Computed values

## monoclinic S3SeWZr (Pm)
r2SCAN+rVV10 results
formation energy: -1.09 eV per atom

## hexagonal potassium tantalum selenide KTaSe2 (P63/mmc)
r2SCAN results
formation energy: -1.08 eV per atom

## triclinic C50H48N6Se2 (P-1)
LDA results
remark: doubtful: it includes the strain energy of another functional's geometry
formation energy: 0.00 eV per atom

## Sr2HfBiO6 (P-1)
PBEsol results
remark: doubtful: it relaxed to a cell whose proportions differ from the given one's by over 8%
formation energy: -2.66 eV per atom

## orthorhombic silver gallium selenide AgGaSe2 (Aem2)
PBEsol results
formation energy: -0.37 eV per atom
observed: AgGaSe2 (I-42d): formation enthalpy -239.4 kJ/mol (298 K, EMF)

## Ag2MgSnS4 (I-42m)
r2SCAN results
formation energy: -0.66 eV per atom

## Cu3Sn2Sb (P4/mmm)
PBEsol results
formation energy: 0.22 eV per atom

## rhombohedral GaIn3SSe3 (R3m)
rev-vdW-DF2 results
formation energy: -0.52 eV per atom

## FeMoO4Cl (P4/nmm)
vdW-DF-C09 results
remark: doubtful: it includes the strain energy of another functional's geometry
formation energy: -1.68 eV per atom

## Co4Ag3 (I4/mmm)
PBEsol results
formation energy: 0.25 eV per atom

## tetragonal V-Mo-Fe compound V4Mo3Fe (P4/mmm)
SevenNet-0 (machine-learned potential) results
formation energy: -0.16 eV per atom

## Ag8Li (P-3m1)
SevenNet-l3i5 (machine-learned potential) results
formation energy: -0.04 eV per atom

## tetragonal barium nickel arsenide Ba2NiAs2 (I4/mmm)
optB88-vdW results
remark: doubtful: it includes the strain energy of another functional's geometry
formation energy: -0.71 eV per atom

## monoclinic hafnium vanadium carbide Hf5VC6 (C2/m)
SevenNet-0 (machine-learned potential) results
formation energy: -0.84 eV per atom

## InGa3O6 (Cm)
r2SCAN results
formation energy: -1.95 eV per atom

## IrRhPt4Al8 (P2/m)
HSE06 results
formation energy: -1.20 eV per atom

## tetragonal Cu-Ga compound Cu8Ga (I4/mmm)
r2SCAN+rVV10 results
formation energy: -0.05 eV per atom

## monoclinic C2H6Ca (P21/c)
LDA results
remark: doubtful: it includes the strain energy of another functional's geometry
formation energy: -0.31 eV per atom

## cubic cesium thorium iodide Cs2ThI6 (Fm-3m)
MS-B86bl results
formation energy: -1.50 eV per atom

## hexagonal mercury oxide HgO (P63mc)
r2SCAN results
remark: doubtful: this method may have relaxed the cell to another structure than the given one
formation energy: -0.24 eV per atom
observed: HgO (montroydite (red, orthorhombic), Pnma): formation enthalpy -90.83 kJ/mol (298.15 K)

## cubic Np-Mn compound NpMn2 (Fd-3m)
MACE-MPA-0 (machine-learned potential) results
formation energy: 0.04 eV per atom

## trigonal Ta-Cr-Mo compound Ta3Cr2Mo4 (P-3m1)
optPBE-vdW results
remark: doubtful: it includes the strain energy of another functional's geometry
formation energy: 0.01 eV per atom

## orthorhombic strontium mercury fluoride SrHgF4 (Cmcm)
PET-MAD-S 1.6 (machine-learned potential) results
formation energy: -2.80 eV per atom

## hexagonal uranium platinum antimonide UPtSb (P63/mmc)
LDA results
formation energy: -0.42 eV per atom

## tetragonal AgBrPbSe (P4/nmm)
MACE-MPA-0 (machine-learned potential) results
remark: doubtful: it includes the strain energy of another functional's geometry
formation energy: -0.20 eV per atom

## orthorhombic zirconium platinum silicide Zr2PtSi2 (Immm)
HSE06 results
remark: doubtful: it includes the strain energy of another functional's geometry
formation energy: -1.17 eV per atom

## monoclinic InSbSeTe2 (C2)
PBEsol results
formation energy: -0.14 eV per atom

## monoclinic silver cobalt iodide AgCoI4 (C2)
r2SCAN results
remark: doubtful: it includes the strain energy of another functional's geometry
formation energy: -0.36 eV per atom

## tetragonal vanadium manganese silicide VMn2Si (P4/mmm)
RPA@PBEsol results
remark: doubtful: it includes the strain energy of another functional's geometry
formation energy: -0.39 eV per atom

## tetragonal Nb-W-Pd compound NbWPd8 (P4/m)
TM results
formation energy: -0.22 eV per atom

## monoclinic HfS5SeZr (Pm)
LDA results
remark: doubtful: it includes the strain energy of another functional's geometry
formation energy: -1.36 eV per atom

## rhombohedral Bi2GaSbTe6 (R3m)
r2SCAN+D3(BJ) results
formation energy: -0.20 eV per atom